First-principles data

[PBE0-D3(BJ)] gas-phase reaction MgCp(NiPr2) → MgCp + NiPr2: Mg-L bond length in the reactant (L = leaving ligand, bound through N) = 1.916 angstrom, overall Wiberg-Mayer bond order between the leaving ligand and the rest of the complex = 0.42, compliance-based force constant of the bond that breaks = 244 N/m, Σq_Bader over the atoms of the leaving ligand, reactant state = -0.84 e, electronic bond dissociation energy without fragment relaxation = 298 kJ mol⁻¹